DFT-LDA predicts that cubic LaAlO3 (uniaxial strain ∥ [111]: -4.5%) has an energy difference ΔE with respect to the unstrained lattice of 29.63 meV/atom and a stress along the uniaxial loading direction (positive for tension) of -20.32 GPa.
PET-MAD-S 1.6 (machine-learned potential) gives Mg14 Sb1 Sn1 in #38 (biaxial ε_∥ = -1.2%, (001) plane) (remark: doubtful: it relaxed to a cell whose proportions differ from the given one's by over 8%) an energy difference ΔE with respect to the unstrained lattice of 1.431 meV/atom and an average in-plane stress (tensile positive) of -0.847 GPa.
DFT (PBE) predicts that ordered Al0.5In1.5O3 in #146 (biaxial ε_∥ = -1.6%, (0001) plane) has an energy difference ΔE with respect to the unstrained lattice of 7.128 meV/atom and an average in-plane stress (tensile positive) of -5.911 GPa.
r2SCANh predicts that Bi1 Li4 O12 Ta1 V2 in #146 (biaxial ε_∥ = +1.6%, (0001) plane) (remark: doubtful: it includes the strain energy of another functional's geometry) has an energy difference ΔE with respect to the unstrained lattice of 4.775 meV/atom.
MACE-MPA-0 (machine-learned potential) predicts that hexagonal GeO2 (uniaxial strain ∥ [11-20]: +1.5%) has an energy difference ΔE with respect to the unstrained lattice of 0.510 meV/atom and a stress along the uniaxial loading direction (positive for tension) of 0.764 GPa.
DFT (PBE) gives Na1 Nb1 O3 in #161 (+1.5% strain along [0001], no Poisson relaxation) an energy difference ΔE with respect to the unstrained lattice of 1.242 meV/atom and a stress along the uniaxial loading direction (positive for tension) of 2.512 GPa.
PET-OMAD-S (machine-learned potential) gives Mo1 Si4 Ti2 V1 in #25 (biaxial ε_∥ = +3%, (010) plane) an energy difference ΔE with respect to the unstrained lattice of 13.49 meV/atom and an average in-plane stress (tensile positive) of 4.533 GPa.
PET-OMAD-S (machine-learned potential) gives Al3 As1 P2 in #44 (uniaxial strain ∥ [001]: +1%) an energy difference ΔE with respect to the unstrained lattice of 0.472 meV/atom and a stress along the uniaxial loading direction (positive for tension) of 0.727 GPa.
MACE-MPA-0 (machine-learned potential) predicts that Nb1 O6 Ru1 Sr2 in #12 (biaxial ε_∥ = +0.8%, (001) plane) has an energy difference ΔE with respect to the unstrained lattice of 1.078 meV/atom and an average in-plane stress (tensile positive) of 1.649 GPa.
DFT-LDA gives O4 Ru1 in #15 (+1.5% biaxial strain parallel to (100), zero out-of-plane strain) an energy difference ΔE with respect to the unstrained lattice of 1.093 meV/atom and an average in-plane stress (tensile positive) of 0.854 GPa.
GFN1-xTB (tight binding) gives Co1 Ni3 Si8 in #12 (biaxial ε_∥ = +1%, (100) plane) an energy difference ΔE with respect to the unstrained lattice of 1.355 meV/atom and an average in-plane stress (tensile positive) of 1.416 GPa.
PET-OMat-S (machine-learned potential) predicts that Be12 V1 in #139 (biaxial ε_∥ = +0.5%, (001) plane) has an energy difference ΔE with respect to the unstrained lattice of 0.418 meV/atom and an average in-plane stress (tensile positive) of 1.601 GPa.